First-principles data

formula  symmetry  case  theory  hole mass (harmonic mean over directions) [m_e]  energy relative to the unstrained cell [meV/atom]  mean in-plane stress, positive in tension [GPa]
ordered Sc0.5Al0.5N  R-3m  under biaxial strain of -0.5% in the (10-10) plane  DFT-PBEsol  0.484  0.870  -2.651